DFT results

When rhombohedral ordered Ge0.7Si0.3 (R3m) is calculated with GFN1-xTB (tight binding), the Hill shear modulus is 37.26 GPa, the Young's modulus (Voigt–Reuss–Hill average) is 95.60 GPa, the C11 is 128.1 GPa, the C12 is 49.03 GPa and the C13 is 43.29 GPa.